DFT results

Q: What does DFT-PBEsol give for Rb2HfCl4Br2 (space group C2/m)?
A: The E_f is -1.96 eV atom⁻¹.

Task: estimate the DFT-PBEsol result for PbSnS3 (space group Cmcm).
Answer: E_f -0.48 eV atom⁻¹

Task: estimate the TPSS result for Hf2SiGeO8 (space group I-4m2).
Answer: E_f -2.93 eV atom⁻¹

Task: estimate the DFT-PBEsol result for CoPd2Cu3Sn6 (space group P3m1).
Answer: E_f -0.23 eV atom⁻¹